According to r²SCAN+rVV10, rhombohedral COTi₂ [R3̄m] has a total magnetic moment per atom of 0.00 μB per atom.